Simulation summary

| compound | symmetry | functional | remark | result |
|---|---|---|---|---|
| P-6m2 WN(10-10) on I41/amd MoB(001) | - | r2SCAN+rVV10 | - | work of separation 1.68 J/m²; shortest distance across 1.53 Å; contact potential 0.363 eV |
| film of NaInSe2(10-14) on ThO2(110) | - | r2SCAN+rVV10 with HSE06 band edges | - | valence offset (film less substrate) 1.99 eV; conduction offset (film less substrate) -2.26 eV |
| As2Te3(001)/hexagonal Si3N4(10-10) stack | - | r2SCAN+rVV10 | - | work of separation 1.29 J/m²; shortest distance across 1.90 Å; interface dipole -0.749 eV |
| film of TiO2(110) [P4_2/mnm] on Li2Se(110) | - | r2SCAN+rVV10 with HSE06 band edges | - | valence offset (film less substrate) -2.42 eV; conduction offset (film less substrate) -2.72 eV |
| GaP0.75As0.25/In0.0625Al0.75Ga0.1875As0.3125P0.6875 heterojunction (substrate: In0.1875Ga0.8125P(001)) | - | HSE06 with spin–orbit coupling | - | electron barrier from the first layer into the second -0.358 eV; hole barrier from the first layer into the second 0.379 eV; calculated first layer's gap 2.02 eV; calculated second layer's gap 2.04 eV |
| film of BaCu4S3(010) on ε-GaSe(0001) | - | r2SCAN+rVV10 with HSE06 band edges | - | valence offset (film less substrate) 0.839 eV; conduction offset (film less substrate) -0.0756 eV |
| Pbam Y4C5(010) on Pmn21 Ag3PSe4(110) | - | r2SCAN+rVV10 | this method failed a lab check: work of separation | work of separation 2.52 J/m² |
| Cmc21 BaMgF4(010) on Pnma LaScO3(001) | - | r2SCAN+rVV10 with HSE06 band edges | - | valence offset (film less substrate) -3.57 eV; conduction offset (film less substrate) 0.0586 eV |
| AlGaAs2(110)/Cu interface | - | r²SCAN | - | interface energy 1.13 J/m² |
| TiSi2(111) [Fddd]/NbGa3(001) stack | - | r2SCAN+rVV10 | - | work of separation 2.34 J/m²; shortest distance across 2.39 Å; contact potential 0.175 eV |
| NbSe2(0001)/MnPd(110) stack | - | r2SCAN+rVV10 | - | shortest distance across 2.50 Å; contact potential 1.63 eV |
| Pt(111)/BaSe(100) stack | - | r2SCAN+rVV10 | - | shortest distance across 2.52 Å; interface dipole 2.66 eV |
| LaPb3(110)/ZnSe(110) stack | - | r2SCAN+rVV10 | - | shortest distance across 2.79 Å; interface dipole -1.35 eV |
| hexagonal C(0001)/Nb2O5(001) stack | - | r2SCAN+rVV10 | - | shortest distance across 2.85 Å; interface dipole -0.939 eV |
| P6422 TaSi2(0001) on Fm-3m Al(100), fit 4 | - | r2SCAN+rVV10 | - | work of separation 3.00 J/m²; shortest distance across 2.46 Å; contact potential 0.00533 eV |
| InGa2N3 | Cmc2_1 | r²SCAN | - | shear modulus 90 GPa; Young's modulus 232 GPa |
| Nb(110)/CdTe(110) stack | - | r2SCAN+rVV10 | - | shortest distance across 2.79 Å; interface dipole 0.817 eV |
| BeAl2O4(010)/NaI(100) stack | - | r2SCAN+rVV10 | - | work of separation 0.662 J/m²; shortest distance across 2.34 Å; interface dipole 0.112 eV |
| film of Pb2ZrTiO6(110) [perovskite (100)] on Ge(110), coincidence cell 3 | - | r2SCAN+rVV10 with HSE06 band edges | - | valence offset (film less substrate) -3.16 eV |
| P63/mmc BN(0001) on Cmce Bi2TeO6(111) | - | r2SCAN+rVV10 | - | work of separation 0.322 J/m²; shortest distance across 1.63 Å; interface dipole 0.667 eV |
| ZrSi(111)/YF3(010) stack | - | r2SCAN+rVV10 | this method failed a lab check: work of separation | work of separation 0.808 J/m² |
| R-3m Cs2O(0001) on Fm-3m MgO(100) | - | r2SCAN+rVV10 | - | work of separation 0.251 J/m²; shortest distance across 3.67 Å; interface dipole -0.184 eV |
| Fm-3m Al(110) on Im-3m Ta(110) | - | r2SCAN+rVV10 | - | work of separation 3.88 J/m²; shortest distance across 2.69 Å; contact potential -0.687 eV |
| NiB(110)/WO3(001) stack | - | r2SCAN+rVV10 | this method failed a lab check: work of separation | work of separation 1.13 J/m² |